First-principles data

compound	system	method	remark	excess specific resistance relative to the clean boundary [fΩ m²]	AR [fΩ m²]	R̄ [%]	Landauer conductance per unit area [×10¹⁵ S/m²]
Ru at the Σ3 (111)[1-10] symmetric tilt grain boundary in bcc Mo	substituting for Mo, 1.45 solute atoms per nm²	r²SCAN + Landauer transport	this method missed its lab check on pure metals' clean boundaries; may not be converged	0.073	0.859	51.0	0.5931
P at the Σ3(112)[1-10] symmetric tilt GB in fcc Cu	substituting for Cu, 3.19 solute atoms per nm²	r²SCAN + Landauer transport	this method missed its lab check on pure metals' clean boundaries; may not be converged	0.26	0.365	29.2	0.7988
Sn at the (10-12)[1-210] symmetric tilt grain boundary in hcp Ru	substituting for Ru, 5.84 solute atoms per nm²	r²SCAN + Landauer transport	this method missed its lab check on pure metals' clean boundaries; may not be converged	0.29	0.834	59.2	0.7098
Co in fcc Rh (at the Σ5 (001) twist GB)	substituting for Rh, 2.77 solute atoms per nm²	r²SCAN + Landauer transport	this method missed its lab check on pure metals' clean boundaries; what a magnetic solute adds depends strongly on the functional; may not be converged	0.081	0.479	53.3	1.112